Calculations on CuAlSTe (Cc) (+3% biaxial strain in the (001) plane, other dimensions held) with PET-OMAD-S+D3(BJ) (machine-learned potential) yield an energy relative to the unstrained cell of 17.43 meV/atom and a mean in-plane stress, positive in tension of 4.086 GPa.
With r2SCAN+rVV10, we obtain for 2H-WS2 (P63/mmc) (-1.5% uniaxial strain along [1-100]) an energy relative to the unstrained cell of 3.234 meV/atom and a uniaxial stress, positive in tension of -3.755 GPa.
With rVV10, we obtain for BiIn2SbTe6 (Cm) (+6.75% shear strain between [100] and [010]) an energy relative to the unstrained cell of 3.236 meV/atom and a shear stress of 0.448 GPa.
Calculations on ScInS2 (No. 194) (ε_biax = -3% in the (0001) plane) with DFT (PBEsol) yield an energy relative to the unstrained cell of 14.47 meV/atom and a mean in-plane stress, positive in tension of -3.721 GPa.
With DFT (LDA), we obtain for ordered Si0.4375Ge0.5625 (No. 156) (ε_[0001] = +2.4%, uniaxial) an energy relative to the unstrained cell of 6.942 meV/atom and a uniaxial stress, positive in tension of 4.408 GPa.
Calculations on Sc2HfCu (No. 123) (ε_[001] = -0.5%, uniaxial) with MACE-MPA-0 (machine-learned potential) yield an energy relative to the unstrained cell of 0.108 meV/atom and a uniaxial stress, positive in tension of -0.377 GPa.
With r2SCAN+D3(BJ)-ATM, we obtain for Cu2GeS2Se (No. 44) (ε_biax = -1% in the (001) plane) an energy relative to the unstrained cell of 1.156 meV/atom and a mean in-plane stress, positive in tension of -0.981 GPa.
With DFT (PBEsol), we obtain for CaZrGeO5 (C2/c) (+1.6% biaxial strain in the (001) plane, other dimensions held) an energy relative to the unstrained cell of 5.336 meV/atom and a mean in-plane stress, positive in tension of 3.872 GPa.